amorphous mixed oxide of indium, gallium and zinc in the atomic proportions 1:3:6, Ga atom (neighbours O at 1.80, 1.86 and 1.92 Å; H at 1.62 Å; nearest metal Zn at 2.89 Å; 1.6 Å from the defect) at an O vacancy holding two H (charge +2; as one H on metal and a hydroxyl; the missing O was bonded to 1 Ga and 3 Zn; nearest metals Ga at 1.6 Å, Zn at 2.1 Å, Zn at 2.1 Å, Zn at 2.6 Å and In at 3.4 Å) / r²SCAN (remark: such values missed their lab check; a learned potential made the glass) / quadrupole coupling C_Q of ⁷¹Ga -17.7 MHz / field-gradient asymmetry η 0.81
tetragonal (P42/nmc) Hf0.5Zr0.5O2 with Y on 12.5% of the cation sites and F on 6.25% of the anion sites, stress-free, one quasi-random Hf14Zr14Y4O60F4 cell / r²SCAN+rVV10 / volume per cation site 34.04 Å³
4H-SiC (#186), F in an interstitial position paired with B at the Si position (F$_\text{i}$–B$_\text{Si}$), 4H polytype, charge -1, spin 1/2, on the quasi-cubic site of Si, about C1 symmetry, nucleus: B with 1 F at 1.39 Å and 3 C at 1.71 to 1.72 Å, part of the defect, 3.22 Å from the atom with the most spin / DD-PBE0 on HSE06 geometries (remark: this charge is never the stable one) / isotropic ¹¹B hyperfine coupling a 2.95 MHz / axial ¹¹B hyperfine coupling b (A∥ = a + 2b) 2.57 MHz / quadrupole coupling eQVzz/h of ¹¹B 1.32 MHz / net spin on the atom (in its Voronoi cell) 0.014 electrons
P on Ge's site with added H near the interface of GeO2 on Ge(001), 3.6 Å into the Ge from interface 1 / HISS (remark: one site in one model; shallow levels aren't counted) / stable charge across the gap of Ge 0.00 e
one Se atom on free-standing monolayer 1H-WSe2 with two Se vacancies, one in each face and as close as they can be / r²SCAN+rVV10 (remark: r2SCAN+rVV10 missed the one such barrier measured; bonds of the sheet break open; changing places with one of the sheet's atoms may be far easier) / energy relative to the free atom (at the transition state for passing through) -2.40 eV / energy relative to an adatom on the pristine sheet (at the transition state for passing through) -1.14 eV
diamond cubic Si (Fd-3m), Ga on Si's site next to interstitial Cr, charge 0, spin 5/2, about C3v symmetry, nucleus: Si with 4 Si at 2.32 to 2.42 Å and 1 Cr at 2.50 Å, 2.5 Å from the atom with the most spin, mean of 3 alike / r²SCAN on HSE06 geometries / net spin on the atom (in its Voronoi cell) 0.104 electrons
GaN, Ga vacancy defect paired with Ca at the Ga position (Vac$_\text{Ga}$–Ca$_\text{Ga}$), spin state with total moment 1 μB for defect charge -1 and 2 μB for defect charge -2, metastable form of the defect at charge -2 / r²SCAN (remark: one charge is never the lowest (negative U); the pair isn't bound at some charges; one charge would lose its carrier to a band; such barriers missed their lab check, and real ones can be far lower) / classical capture barrier from the configuration-coordinate curves (electron capture at charge -1) 0.28 eV
bare β-Ga2O3(010), band of the symmetric C-H stretch of CH3 bonded to N (2 modes per cell) at the reacting site after the step SiMe3(NMe2) → SiMe3* + NMe2*, 1.4 nm² cell / rev-vdW-DF2 (remark: not checked against measurements; the product may have lower forms) / infrared intensity (per cell, field normal to the surface) 45 km/mol